Computed values

211 MAX phase Ti<sub>2</sub>AlC by rev-vdW-DF2 → formation enthalpy -0.8 eV/atom
Mg2GeSe4 in Pnma by r²SCAN+rVV10 → formation enthalpy -1.0 eV/atom
cubic TiBr<sub>4</sub> by PET-OMat (a learned potential that was trained on PBE), at its own relaxed structure and not DFT's → formation enthalpy -1.2 eV/atom; vs experimental value: formation enthalpy = -619.7 kJ/mol (298 K)
tetragonal FeSb<sub>2</sub>O<sub>4</sub> in P4<sub>2</sub>/mbc, No. 135 by r²SCANh → formation enthalpy -1.4 eV/atom
zinc-blende HgSe in F-43m by r²SCAN-L → formation enthalpy -0.2 eV/atom; vs experimental value: formation enthalpy = -58 kJ/mol (α, 298 K, average of high-temperature measurements, third law vapour pressure)
cubic GdB<sub>6</sub> in Pm-3m, No. 221 by r2SCAN → formation enthalpy -0.5 eV/atom
orthorhombic Rb<sub>4</sub>Ge(P<sub>2</sub>Se<sub>6</sub>)<sub>2</sub> in Pca2<sub>1</sub>, No. 29 by r2SCAN → formation enthalpy -0.7 eV/atom
beta-K2SO4-type Tl<sub>2</sub>SeO<sub>4</sub> by PBEsol (remark: it relaxed far from the starting structure) → formation enthalpy -0.8 eV/atom; vs experimental value: formation enthalpy = -151 kcal/mol (298 K)